AcKTe2 [R-3m, no. 166] / r2SCAN+rVV10 / formation energy: -1.76 eV per atom
Be2Ge3O8 [C2/m, no. 12] / r2SCAN / formation energy: -2.16 eV per atom
Cu2S [P6122, no. 178] / HSE06 / formation energy: -0.26 eV per atom [observed: Cu2S (chalcocite, P21/c): formation enthalpy -79.5 kJ/mol, or -0.275 eV/atom (298.15 K)]
GeSe2 [P42/nmc] / r2SCAN+rVV10 / formation energy: -0.27 eV per atom [observed: GeSe2 (phase not stated): formation enthalpy -90 kJ/mol (298 K)]
WCs2O4 [C2/m, no. 12] / r2SCAN / formation energy: -2.38 eV per atom
KHI2 [P21/m, no. 11] / r2SCANh / formation energy: -0.85 eV per atom
LiTiWO4 [P4122] / r2SCANh / formation energy: -2.48 eV per atom
Sn4AlGaRb2 [I-42d, no. 122] / r2SCAN / formation energy: -0.17 eV per atom
Cr2Nb8Mo4O7 [P4/mmm] / r2SCAN / formation energy: -1.41 eV per atom
Ni11Ba12O33 [R32, no. 155] / r2SCAN+U / formation energy: -1.92 eV per atom
Nb2Ti2LaLi3O12 [Pn-3, no. 201] / HSE06 / formation energy: -2.91 eV per atom
Cs2ScRe(CN)6 [Fm-3m] / r2SCAN+rVV10 / formation energy: -0.53 eV per atom